crystal & space group & case & functional & remark & maximum S²σ/τ at room temperature [×10¹⁰ W/(m K² s)] & maximum S²σ/τ at 600 K [×10¹⁰ W/(m K² s)] & maximum S²σ/τ at 900 K [×10¹⁰ W/(m K² s)] \\
\hline
CaZnSn & P63mc & holes & r2SCAN+SOC & The undoped crystal's own electrons and holes change the coefficient by 10 μV/K or more up to 10²⁰ per cm³ at 300 K, up to 10²⁰ at 600 K and up to 10²⁰ at 900 K, and the second set's often at heavier doping and lower temperature too. Those values, of which some even have their sign reversed, hang on the overlap, and on giving electrons and holes the same relaxation time. r2SCAN can close a real gap & 1.7 & 6.5 & 12 \\